When a surface Si atom (bonded to 3 Si, and to Mo of the adsorbate; level with the adsorbate-free surface's top heavy atom) beside the adsorbed product of the step Si-H* + MoO2Cl2 → Si-MoO2Cl* + HCl on H–Si(110) (one Si–H bond per top-layer atom) (coverage 0.80 per nm²) is calculated with r²SCAN+rVV10 (remark: the product may have lower forms), the smallest bonded Si–Si distance is 2.35 angstrom, the longest Si-Si bond distance is 2.37 angstrom and the d(Si–Mo_ads) is 2.57 angstrom.